ordered Hf<sub>0.5</sub>Ti<sub>0.5</sub>O<sub>2</sub> (space group No. 2)
functional: r²SCAN
density: 7.40 g/cm³
energy above competing phases: 16 meV/atom
cohesive energy: 7.28 eV/atom
expt.: Hf0.5Ti0.5O2 (Pbcn): density 7.21 g/cm³

calcium cobalt oxide (Ca<sub>2</sub>Co<sub>3</sub>O<sub>8</sub>) (space group No. 166)
functional: r²SCAN
remark: the magnetic order is undecided
largest atomic moment: 0.79 μB
magnetisation: 0.24 T
lead of parallel spins over the best other order: 0.0 meV per magnetic atom

LaNiSb2 (space group P4/nmm), neutral La vacancy, La-rich
functional: r2SCAN+rVV10
formation energy: 4.53 eV

intermetallic ThAuAl<sub>2</sub> (130) surface (space group No. 63)
functional: r²SCAN
work function: 3.57 eV

intermetallic Y<sub>4</sub>Ag<sub>3</sub>In (space group No. 166)
functional: r²SCAN
volume: 24.6 Å³ per atom

strontium yttrium scandium telluride (SrYScTe<sub>4</sub>) (space group No. 10)
functional: HSE
calculated band gap: 1.05 eV

tin iridium selenide (SnIrSe) (space group No. 14)
functional: r2SCAN+rVV10
volume: 20.1 Å³ per atom

DyRh3B (space group Pm-3m)
functional: GGA-PBEsol
formation energy: -0.80 eV per atom

MgCdGe2P4 (space group I-4)
functional: r²SCAN
formation energy: -0.29 eV per atom

intermetallic GdNiAl<sub>4</sub> (space group No. 63)
functional: r²SCAN
magnetic moment: 0.00 μB per atom

CdAlSbTe (space group No. 31)
functional: HSE06+D3
calculated band gap: 2.05 eV

Ag<sub>16</sub>InB<sub>15</sub>Se<sub>32</sub> (110) surface (space group No. 82)
functional: r²SCAN
remark: perhaps lowered by a distortion
surface energy: 0.31 J/m²